Simulation summary

GGA-PBEsol gives CaSr5As4P2 in Amm2 an excess enthalpy over a mechanical mixture of P-62m Ca3As2P and P-62m Sr3As2P of 5.886 meV per atom.